ZrFe2P2 (I4/mmm), no spin | r²SCAN | formation energy from the elements -0.79 eV/atom
AuXeF3 (Cm) | r2SCAN+D4 | formation energy from the elements -0.87 eV/atom
CrVO4 (Cc) | r2SCAN+U+rVV10 | formation energy from the elements -2.33 eV/atom
TlAuSe3 (C2/c) | r2SCAN+rVV10 | formation energy from the elements -0.16 eV/atom
CdPdF6 (R-3) | r²SCAN | formation energy from the elements -1.87 eV/atom
LaRhSi3 (I4mm) | r²SCAN | formation energy from the elements -0.86 eV/atom
Tl2CdGeSe4 (I-42m) | HSEsol | formation energy from the elements -0.49 eV/atom
RbAg2F5 (Cmmm) | r²SCAN | formation energy from the elements -1.71 eV/atom
LuGa2 (Imma) | r²SCAN | formation energy from the elements -0.63 eV/atom
Zr2MnGa3 (P6_3/mmc) | r²SCAN | formation energy from the elements -0.55 eV/atom
MnScTiO4 (Cmc2_1) | r2SCAN+U | formation energy from the elements -3.08 eV/atom
tetragonal TiSnO3 (P4mm) | r2SCAN+rVV10 | formation energy from the elements -2.52 eV/atom